Computed values

V3Ta2Si [No. 194]; r²SCAN, with independent particles; film's extinction coefficient k at 365 nm: 2.93; film's refractive index n at 365 nm: 2.64
Co2FeMn [No. 123]; r²SCAN; shear modulus: 125 GPa; Young's modulus: 311 GPa